Computed values

| Crystal | Symmetry | Case | Method | Remark | Result |
|---|---|---|---|---|---|
| gas-phase dissociative ionization e⁻ + YEt2(NH2) → YEt2 + NH2⁺ + 2 e⁻ | - | - | PBE0-D3(BJ)//ωB97X-D3(BJ) | not checked against measurements | thermochemical threshold energy at 0 K 15.21 eV |
| net deposition reaction WCl₆ (g) + 3⁄2 CH₃OH (g) -> W (s) + 3⁄2 CO (g) + 6 HCl (g) | - | - | ωB97M(2) with measured sublimation enthalpies | the same calculation in ωB97M-V missed its lab check | reaction enthalpy at 298 K 1.73 eV |
| beta-Ga₂O₃ | C2/m | lithium dopant on a gallium site next to a lithium dopant on a gallium site, charge -1, spin 1/2, on the Ga site with 4 O at a mean 1.84 Å and the Ga site with 4 O at a mean 1.84 Å, about C2 symmetry, nucleus: Li with 4 O at 1.87 to 2.10 Å, part of the defect, 1.91 Å from the atom with the most spin, mean of 2 alike | HSE06 | - | isotropic ⁷Li hyperfine coupling a -2.25 MHz; axial ⁷Li hyperfine coupling b (A∥ = a + 2b) 1.98 MHz; net spin on the atom (in its Voronoi cell) -0.002 electrons; net p spin on the atom (in its PAW sphere) -0.001 electrons |
| ScF₃(100) surface at a six-coordinate site | - | reaction Sc* + 3 F* + 2 Ga(NMe2)3(g) → Sc vacancy + ScF(NMe2)2(g) + 2 GaF(NMe2)2(g) at a top Sc atom (originally bonded to 6 F), 1.62 nm² slab cell | RPBE//r2SCAN+rVV10 | r2SCAN+rVV10 missed its lab check on which materials etch; includes a rearrangement of the surface; the vacancy's form may be peculiar to r2SCAN+rVV10 | overall reaction energy per atom removed 5.03 eV |
| bare rutile TiO2(110) | - | etch step *TiCl + HCl(g) → *TiCl-Cl + H (on 1 O) (HCl splitting its H-Cl bond; once the site has reacted with 1 HCl), 1.15 nm² cell | ωB97M-V//r2SCAN+rVV10 | not checked against measurements; other bonds change too; sensitive to the slab's thickness | reaction energy (from the separated reactants to the product) -1.31 eV |
| amorphous Ga-Zn mixed oxide with a molar Ga-to-Zn ratio of 2:1 | - | Zn atom (bonded to 4 O; 3.98 Å from the defect) at an O vacancy (charge +2; the missing O was bonded to 3 Ga; nearest metals Ga at 1.9 Å, Ga at 1.9 Å, Ga at 2.1 Å, Ga at 3.2 Å and Zn at 3.5 Å) | r²SCAN | such values missed their lab check; a learned potential made the glass; includes a lasting rearrangement of the glass | quadrupole coupling C_Q of ⁶⁷Zn -12.5 MHz; field-gradient asymmetry η 0.33 |
| 6-cation-layer CeO₂(100) slab (fluorite, Fm-3m) in vacuum | - | NH groups replacing surface oxygen one for one, 1 per 29 Å² on each face | one-shot HSE06 on r2SCAN+rVV10 orbitals and geometries | not checked against measurements; sensitive to the arrangement of H; one-shot gaps come out too wide in this compound; the k-mesh can miss a band edge | electron affinity (from the bulk band edge, mean of both faces) 2.97 eV |
| cubic Ta | Im3̄m | Sb solute substituting for Ta at the screw dislocation with Burgers vector 1/2⟨111⟩, slip vector 1/2⟨111⟩, line sense along ⟨111⟩, one defect per 8.5 Å of dislocation length | RPBE on PBEsol geometries | the same calculation in r2SCAN missed its lab check | binding energy to the dislocation (positive if they attract) 0.24 eV |